First-principles data

B3LYP-D4/C-PCM run on second transition state in the aqueous cleavage of the Si-O bond of Si(OSiH3)F2-OSiH3 (a cluster model of SiO2) by NH2OH (by its O), 3 further explicit waters, etchant at 1 mol/L, associative path; at this point: Si-O forms finished: Si–O distance to the leaving group = 1.676 Å, magnitude of the imaginary vibrational frequency = 42 cm^-1, Si···O distance for the bond being formed = 2.795 Å, ∠(incoming group···central atom–leaving group) = 176 deg
LAK on r2SCAN geometries run on amorphous InGaZnO4, O atom (bonded to 2 In and 1 Ga; 2.33 Å from the defect) at an O vacancy holding two H (charge +2; as one H on metal and a hydroxyl; the missing O was bonded to 3 In and 1 Zn; nearest metals In at 1.8 Å, Zn at 2.0 Å, In at 2.4 Å, In at 2.6 Å and Ga at 3.5 Å) (remark: such values missed their lab check; a learned potential made the glass; includes a lasting rearrangement of the glass) finished: ¹⁷O quadrupole coupling C_Q (eQV_zz/h) = 6.05 MHz
LAK run on BiCuBa (No. 194), r2SCAN lattice parameters and atomic positions (remark: without dispersion, so weakly bound layers or chains may lie too far apart; its Fermi surface is small, so slight doping could change this greatly; it has a gap, or nearly one, in some functional, so may be no metal) finished: ρλ along the a axis at constant λ = 1060 ×10⁻¹⁶ Ω m², resistivity–mean free path product for transport along c, constant-λ approximation = 2510 ×10⁻¹⁶ Ω m², resistivity-mean free path product ρλ in the constant-λ approximation (from the orientationally averaged conductivity) = 1310 ×10⁻¹⁶ Ω m²
HSE06 run on regular Ge-Ge bond near the nitrided GeO2/Ge(001) interface, 1.1 Å into the Ge from interface 2, total charge 0, reaction: among the atoms of Ge-Ge + HF, a step that breaks Ge-Ge and F-H and forms Ge-H, Ge-H and Ge-F (remark: one path at one site in one model; not checked against measurements) finished: ΔE_rxn = 0.76 eV
ωB97M-V//ωB97X-D3(BJ) run on gas-phase reaction MoOF4 + SiH(NH2)3 → MoH(O)F3 + SiF(NH2)3, second reactant: a molecular model of a hydride on nitride; surface modeled: silicon nitride (remark: another of the model's groups binds in the highest saddle, which may lie too low) finished: transmission coefficient κ (Eckart tunneling, highest TS, 100 °C) = 1, transmission coefficient κ (Eckart tunneling, highest TS, 200 °C) = 1, transmission coefficient κ (Eckart tunneling, highest TS, 300 °C) = 1, transmission coefficient κ (Eckart tunneling, highest TS, 400 °C) = 1
r2SCAN + Landauer transport run on F at the Σ3 (110) twist grain boundary in bcc Mo, interstitial, 4.75 solute atoms per nm² (remark: this method missed its lab check on pure metals' clean boundaries; may not be converged) finished: segregation-induced change in GB specific resistance = 0.548 fΩ m², specific resistance (resistance × area) = 1.31 fΩ m², 1 − T̄ (T̄ = mean electron transmission probability) = 60.2 %, area-normalised Landauer conductance, G/A = 0.4605 ×10¹⁵ S/m²
PBEsol run on zinc blende AlN with Zn on 4.17% of the cation sites and Hf on 4.17% of the cation sites, stress-free, one quasi-random Al44Zn2Hf2N48 cell (remark: not checked against measurements) finished: a-axis lattice parameter = 4.408 Å
r2SCAN + Boltzmann transport with a constant mean free path run on SnPd5P (No. 123), r2SCAN lattice parameters and atomic positions (remark: not checked against measurements) finished: transverse ordinary magnetoresistance Δρ/ρ0 (three-axis mean, B × mean free path = 100 T·nm) = 0.93 %, transverse ordinary magnetoresistance Δρ/ρ0 (three-axis mean, B × mean free path = 1000 T·nm) = 36 %, three-axis-averaged longitudinal orbital magnetoresistance at Bλ = 100 T·nm = 0.60 %, three-axis-averaged longitudinal orbital magnetoresistance at Bλ = 1000 T·nm = 17 %
r²SCAN run on O vacancy near the amorphous SiO2/amorphous InGaZnO4 interface (model 2), 2.3 Å into the amorphous InGaZnO4 from interface 1, total charge +2, reaction: H in the O vacancy + H on a nearby anion → the vacancy + H2 (remark: one path at one site in one model; an end point may not be fully relaxed; may include a change elsewhere in the stack; the path dips below its end; not checked against measurements) finished: Ea,rev = 0.01 eV
r²SCAN run on Au adatom on Al-terminated fluorite AuAl2(111), bulk-truncated surface, most stable termination (remark: not checked against measurements; this ideal face wouldn't be stable in equilibrium) finished: Vineyard effective frequency = 2.6 THz, TS imaginary frequency (magnitude) = 0.9 THz
PBEsol run on non-polar Pbcn phase of Hf0.5Zr0.5O2 with 6.25% of the cations replaced by Ce, in-plane lattice fixed to the polar phase's (111) plane at +2% biaxial strain, most stable orientation of this phase, one Hf15Zr15Ce2O64 special quasirandom structure (remark: not checked against measurements) finished: smallest of the three pseudocubic lattice parameters = 5.057 Å, intermediate pseudocubic lattice constant = 5.214 Å, longest pseudocubic lattice constant = 5.527 Å
r2SCAN-D4//ωB97X-D3(BJ) run on gas-phase dissociation TiF4(py) → TiF4 + pyridine, py: pyridine (remark: not checked against measurements) finished: ΔE_diss(0 K) = 0.86 eV
PBEsol on r2SCAN+rVV10 geometries run on a free-standing (100) film of 6 cation layers cut from monoclinic (P21/c) ZrO2, with 2 NH3 taken up on each face per 28 Å² cell (remark: not checked against measurements; sensitive to the arrangement of H) finished: magnitude of the vacuum-level step across the film = 0.00 eV
PBE0-D3(BJ)//ωB97X-D3(BJ) (ωB97X-V for some structures) run on gas-phase reaction Ru(cymene) + Si(OH)(NH2)3 → RuH(OSi(NH2)3)(cymene), second reactant: a molecular model of a silanol on nitride; surface modeled: silicon nitride; cymene: p-cymene (remark: not checked against measurements) finished: ΔH_rxn at 298 K = -162.6 kJ/mol
DD-PBE0 run on H at an interstitial site in amorphous In-Ga-Zn oxide (In:Ga:Zn = 3:2:1 at. ratio), N = 174 atoms, sample 2, EF − E_CBM = 0, with respect to ½H2 (remark: a learned potential made the glass; not checked against measurements; includes a lasting rearrangement of the glass) finished: energy of formation at the most favourable site as a hydroxyl group with two neighbouring trapped electrons (charge -1) = -0.79 eV
ωB97M-V/SMD//B3LYP-D4 with 12 explicit outer waters run on aqueous [VO(C6H7O7)(OH)(H2O)]⁺ ion, octahedral, singlet, ligand bound by 1 alcohol O and 2 carboxyl O, protonated at carboxyl O ×3; ligand, in any protonation state: citrate finished: total IAO charge on the outer water molecules = 0.55 e
r2SCAN+rVV10//rev-vdW-DF2 run on WHOF3* + H* → WOF3* + H2* on W(110) (remark: this method puts whole depositions too far uphill) finished: energy of reaction with all species adsorbed separately = 0.19 eV
r2SCAN with half a core hole run on amorphous In-Ga-Zn oxide (In:Ga:Zn = 2:2:1), O atom (neighbours In at 2.07 Å (which has 5 O), In at 2.09 Å (6 O), In at 2.12 Å (6 O)), defect-free, quenched sample 2, 1 eV broadening, energy scale calibrated to ZnO's measured peak (remark: not checked against measurements; a learned potential made the glass) finished: O K-edge XAS peak cross-section (1st of 3 peaks) = 1.05 Mb, O K-edge XAS intensity at the top of peak 2 of 3 (as a cross section) = 0.92 Mb, O K-edge absorption cross section at the 3rd of 3 peaks = 0.41 Mb
r²SCAN run on C segregant at the coincidence interface between Ir(111) and β-Si3N4(0001), optimal segregation site, A = 1.60 nm² per solute, coincidence lattice of 25:3 surface meshes, azimuthal rotation 30°, Si3N4 strained by 3.2% and 3.2% (remark: an idealized interface, with no sites tried inside the Si3N4) finished: shortest C-N distance from the solute = 1.27 Å, Bader charge of the C solute = 0.36 e, Voronoi cell volume of the C solute = 9.0 Å³
transition-state theory on RPBE//r2SCAN+rVV10 run on Si(110), with one H on each top Si atom, etch step (*Si)(*SiH)2Si(OH) + H2O(g) + H2O(g) → (*SiH)2Si(OH)2 + *SiH + H2O(g) (H2O breaking the Si-Si back bond, with a second H2O as the proton's relay), 1.25 nm² cell (remark: r2SCAN+rVV10 missed its lab check on barriers; a higher saddle may lie on the way) finished: log10 of the rate constant in s⁻¹ for reaction from the adsorbed state at 25 °C = -21.6
r²SCAN run on Rh on W's site in amorphous WN, mean over sites (remark: not checked against measurements; a learned potential made the glass; some hops end in hardly any well; some hops differ from the host atom's; sites were chosen for an easy hop of the host's atom) finished: ΔEa vs W self-diffusion, vacancy hop (barrier difference − binding) = -0.25 eV
r2SCAN+rVV10 run on a regular Zn-O bond near the interface of amorphous Al2O3 on amorphous In3GaZn2O8, 0.6 Å into the amorphous In3GaZn2O8 from interface 2, total charge 0, reaction: Zn-O + H2 → Zn-H + H-O (remark: one path at one site in one model; may include a change elsewhere in the stack; not checked against measurements) finished: energy at the top of the minimum-energy path relative to the unreacted neutral site and isolated H2 = 1.67 eV, ΔEFS vs. neutral site + H2(g) = 0.65 eV
optB88-vdW//rev-vdW-DF2 run on reaction Ni(acac)2* → Ni(acac)* + acac* on Al/Ni-terminated NiAl(110) precovered with 1.8 acac per nm², 1.64 nm² cell, acac: acetylacetonate (remark: the same calculation in rev-vdW-DF2 missed its lab check on clean surfaces' barriers; DFT didn't follow the whole path) finished: activation energy (Ea) relative to the adsorbed reactant state = 0.48 eV, ETS relative to the gas-phase reactant = -1.57 eV
r2SCAN (VASP) run on SiC (P63mc), S on C's site at the single Shockley stacking fault (3,1) on (0001), 4H polytype, Zhdanov numbers counted towards the Si face, charge 0 finished: V_rel (far from the fault) = 11.2 Å³
PBE0-D3(BJ)/SMD//B3LYP-D4 run on H2O2-induced oxidation in water of the Ge–Si linkage in a GeH(SiH3)2–SiH3 cluster representing SiGe, etchant conc. 1 M, single-step oxidation, 3 added explicit H₂O (remark: this method missed its lab check; ωB97M-V's barriers for Ge and SiGe are far above those from measured etch rates) finished: activation free energy at 25 °C (largest rise from the reactants or any earlier minimum) = 115.2 kJ/mol, log10 k (Eyring, per bond, k in s⁻¹, 25 °C, 1 M etchant) = -7.4
ωB97M-V//ωB97X-D3(BJ) run on reaction RuBr2(CO)⁺(g) → RuBr(CO)(g) + Br⁺(g) (remark: not checked against measurements; a ground state's spin is unsure) finished: D(0 K) = 5.46 eV
PBEsol run on polar orthorhombic (Pca21) Hf0.5Zr0.5O2 with Cr on 18.8% of the cation sites and compensating vacancies on 4.69% of the O sites, stress-free, one quasi-random Hf13Zr13Cr6O61 cell finished: mean static dielectric constant at fixed strain = 24.2, clamped static relative permittivity along a (long axis) = 21.2, strain-clamped static dielectric constant εbb = 25.1, static dielectric tensor component ε33 at fixed strain, with 3 along the polar axis c = 26.4
RPBE//r2SCAN+rVV10 run on (100)-oriented Si0.5Ge0.5 with every surface dimer passivated as Si–OH and Ge–H, on alternate sides of the dimer row, etch step (*Ge)(*GeH)(*Si)Si(OH) + HBr(g) → (*GeH)(*Si)SiBr(OH) + *GeH (HBr breaking the Si-Ge back bond), attack on the 2.39 Å bond of Si, initial distances to O, Si, Ge and Ge of 1.66, 2.36, 2.39 and 2.47 Å respectively, 1.22 nm² slab cell (remark: not checked against measurements; one random arrangement of the alloy) finished: reactant adsorption energy (negative if bound) = -0.11 eV, reaction energy from separated reactants to product at the most favorable site found = 0.21 eV
PBEsol run on a 3-atom Rh cluster on Pt(111), unreacted with the surface (remark: the same calculation in r2SCAN+rVV10 missed its lab check; the heaped form may be barely stable, or a saddle; its magnetic state differs between methods) finished: energy of the heaped or upright form less the flat-lying form = 1.90 eV
r2SCAN + spin-orbit coupling run on OsScGe (No. 189), r2SCAN lattice parameters and atomic positions finished: ballistic conductance per unit area across the (0001) plane = 0.394 ×10¹⁵ S/m², ballistic conductance per unit area across the (10-10) plane = 0.0613 ×10¹⁵ S/m², ballistic conductance per unit area across the (11-20) plane = 0.0614 ×10¹⁵ S/m², ballistic conductance per unit area across the (10-11) plane = 0.343 ×10¹⁵ S/m²
r2SCAN+rVV10 run on substitutional Se on the S site in freestanding 1T-ZrS2 monolayer finished: stable charge state at midgap Fermi level = 0.00 e
r2SCAN ΔSCF on r2SCAN+rVV10 geometries run on hydroxylated monoclinic HfO2(-111), with 2.3 terminal OH and 2.3 bridging OH per nm², Hf atom (bonded to 4 N, and to 2 O of the surface) of intact adsorbed Hf(NMe2)4, coverage 0.76 per nm² (remark: its lab check passed, but had no case like this; at best metastable, as a reacted form is lower; less sure for a transition metal in a compound) finished: ΔEB(Hf 4f7/2) relative to the substrate line = -0.38 eV, Hf 4f7/2 BE shift from the substrate line (initial-state part only) = -0.26 eV, screening component of the substrate-referenced hafnium 4f7/2 binding-energy shift = -0.12 eV